Calculated properties

* Ba$_{2}$Cu$_{2}$CoO$_{2}$SeS (Cmmm): HSE (remark: doubtful: it includes the strain energy of another functional's geometry) E$_{mix}$ (ref. Ba$_{2}$Cu$_{2}$CoO$_{2}$S$_{2}$ and Ba$_{2}$Cu$_{2}$CoO$_{2}$Se$_{2}$, both I4/mmm) 10.09 meV/atom